DFT results

compound  system  method  shortest interfacial N-Ru bond, adsorbate N to substrate Ru [Å]
NMe3 adsorbed on bare Ru(0001)  coverage 0.99 per nm², intact  vdW-DF2  2.49